Simulation summary

[r2SCAN+rVV10] clean Ru(0001) surface, reaction HfCp(NMe2)3 → C11H22HfN3* + H* (by C-H scission; HfCp(NMe2)3 = (cyclopentadienyl)tris(dimethylamido)hafnium) at a full inhibitor layer of iodoethane (bound by EtI → C2H4* + I* + ½ H2; 2.5 per nm²), supercell area of 1.57 nm² (remark: an unconfirmed saddle): Bader charge of the reacting Ru atom at the transition state = 0.04 e, Bader charge of the reacting C atom at the transition state = 0.66 e, Bader charge of the reacting H atom at the transition state = -0.23 e